Simulation summary

| Formula | Space group | Theory | Result |
|---|---|---|---|
| La2Si | P-62m | DFT-r2SCAN | mean Bader charge (La) 0.96 e; mean Bader charge (Si) -1.92 e |
| C14H26N4 | P-1 | r²SCAN+rVV10 | shear modulus 5.2 GPa; Young's modulus 13.6 GPa; Poisson ratio 0.30; density 1.23 g/cm³; hydrostatic bulk modulus 11.1 GPa; universal anisotropy index 2.0 |
| HgSb2F12 | P-1 | r²SCAN+rVV10 | mean Bader basin volume (Hg) 17.6 Å³; mean Bader basin volume (Sb) 8.3 Å³; mean Bader basin volume (F) 14.6 Å³ |
| Sr2Sn3Bi3 | P-62m | r²SCAN+rVV10 | volume 32 Å³ per atom |